Calculated properties

We ran DFT-r2SCAN on Tl on the Al site in SrRhAl4Si2 (P4/mmm) (1-in-16 replacement) and found that its substitutional energy is 1.7 eV. When Te on the P site in AgIn3P2Se2 (P-4m2) (1-in-8 replacement) is calculated with DFT (LDA), the substitutional energy is 0.6 eV. When Ti on the Si site in wurtz-stannite Cu2ZnSiS4 (1-in-4 replacement) is calculated with DFT-PBEsol, the substitutional energy is -1.4 eV. We ran rev-vdW-DF2 on Ti on the Si site in 1T-SiTe2 (1-in-9 replacement) and found that its substitutional energy is -1.7 eV.